GaInZnO$_{4}$ [R3m], As-for-Zn substitution, ordered model, q = +1 by PBEsol (partly with r2SCAN force constants) + T-matrix (remark: not checked against measurements; the defect's scattering is probably a little low; a weak resonance can come from the cell's size; the real, disordered material conducts heat much less well; rough, as it relaxed to another structure than r2SCAN's; that move may be an artifact of one k-point) => resonance frequency for phonon scattering 1.5 THz
wurtzite InN [P63mc], O on N's site, charge +1 by HSE06 (partly with r2SCAN force constants) + T-matrix (remark: not checked against measurements; the defect's scattering is probably a little low; a weak resonance can come from the cell's size) => resonance frequency for phonon scattering 5.6 THz
B3 AlP, Cl-for-P substitution, net charge +2 e by PBEsol (partly with r2SCAN force constants) + T-matrix (remark: not checked against measurements; the defect's scattering is probably a little low; a weak resonance can come from the cell's size) => resonance frequency for phonon scattering 2.7 THz
3C-SiC, Er-for-C substitution, q = +3, off-site relaxation to a geometry resembling Er_i + neighboring vacancy by r2SCAN + T-matrix (remark: not checked against measurements; the defect's scattering is probably a little low; a weak resonance can come from the cell's size) => resonance frequency for phonon scattering 2.3 THz
BN [F-43m], Si on N's site, charge -1 by PBEsol (partly with r2SCAN force constants) + T-matrix (remark: not checked against measurements; the defect's scattering is probably a little low; a weak resonance can come from the cell's size) => resonance frequency for phonon scattering 12 THz
diamond cubic Si [Fd$\bar{3}$m], Pt substitutional, uncharged by r2SCAN + T-matrix (remark: not checked against measurements; rough, as its electronic state depends on the k-points; rough, as an atom is too loosely held to be harmonic) => resonance frequency for phonon scattering 0.75 THz
zinc blende AlAs [F$\bar{4}$3m], Ta-for-Al substitution, charge state 0, 2 unpaired spins by r2SCAN + T-matrix (remark: not checked against measurements; leaves out scattering by the defect's spin or reorientation) => resonance frequency for phonon scattering 1.8 THz
zinc-blende InP [F-43m], I on P's site, charge +2 by r2SCAN + T-matrix (remark: not checked against measurements; the defect's scattering is probably a little low; a weak resonance can come from the cell's size) => resonance frequency for phonon scattering 3.1 THz